BeZnGe2As4 (I-42m, no. 121) (temperature: 750, mass of: As, mass: 45.8) was studied in Boltzmann equation in r2SCAN+rVV10, with As's mass set to 45.8, where its mean relative phonon linewidth at 750 K (BTE, r2SCAN, one element's mass changed) equals 1.67 %, its coherence fraction κC/(κP + κC) at 750 K from r2SCAN BTE calculations with one element's mass modified equals 1.56 %, its relative weight of four-phonon processes in the scattering of heat-conducting phonons at 750 K after changing the mass of one atomic species (r2SCAN Boltzmann transport) equals 19.6 % and its phonon MFP at 50% κL accumulation at 750 K from the r2SCAN BTE with the atomic mass of one element modified equals 75.5 nm.